First-principles data

Crystal; Symmetry; System; Functional; Result
Cu-Al compound CuAl7; R-3m, rhombohedral; (11-20) slab, 4.3 Å thick film; LDA; N(E) within ~0.2 eV of E_F 0.396 states/eV per atom
SnGe2STe2; Cm, monoclinic; -; GGA-PBE; average electron effective mass 0.23 m0